AcH2 (actinium dihydride) (space group Fm-3m)
functional: PBEsol with the coupling to phonons
Sommerfeld constant γ: 2.59 mJ/(mol K²)

KIn2 (space group Imma)
functional: PBEsol with the coupling to phonons
Sommerfeld constant γ: 8.77 mJ/(mol K²)

B2 YbZn (space group Pm-3m)
functional: PBEsol with the coupling to phonons
Sommerfeld constant γ: 4.19 mJ/(mol K²)

LiCaCu2As2 (space group P-3m1)
functional: PBEsol with the coupling to phonons
Sommerfeld constant γ: 7.31 mJ/(mol K²)